Calculated properties

Formula & Space group & System & Theory & Remark & Result \\
\hline
Mo3Al & Pm-3n & Bi substituting for Mo & DFT-r2SCAN & - & QTAIM atomic charge q(Bi) -0.61 e; Bi site moment, m(Bi) 0 μ_B; trace of the relaxation volume tensor 10.8 Å^3; nearest Bi–Mo separation 2.62 Å; nearest Bi–Al separation 2.86 Å \\
NbB2 & P6/mmm & vacancy-assisted Bi migration, Nb-site substitutional–vacancy pair, vacancy also on the Nb site & DFT-r2SCAN & - & Q_Bader(Bi), lowest-energy state 1.04 e; magnetic moment of the bismuth atom in the minimum-energy configuration 0 μ_B; relaxation volume Ω_rel of the lowest-energy state 7.2 Å^3; shortest Bi-B distance in the lowest-energy state 2.39 Å; shortest Bi-Nb distance in the lowest-energy state 2.99 Å \\
interstitial Bi solute atom in hydrogen-containing amorphous silicon nitride (SiN:H, 20% H) & - & q = 0, cell-to-cell mean & DFT-r2SCAN & the glass is a bond-switching model & Bader charge of Bi at the start of migration 0.21 e; total magnetic moment in the initial state of migration 1.5 μ_B; Bi nearest-neighbor distance before migration 2.29 Å; host strain energy at the start of the migration path 2.63 eV \\
TiAlN2 & I4_1/amd & Bi substituting for N, ordered alloy & DFT-r2SCAN & - & QTAIM atomic charge q(Bi) -1.46 e; Bi site moment, m(Bi) 0 μ_B; trace of the relaxation volume tensor 28.9 Å^3; nearest Bi–Al separation 2.33 Å; nearest Bi–Ti separation 2.41 Å; nearest Bi–N separation 2.90 Å \\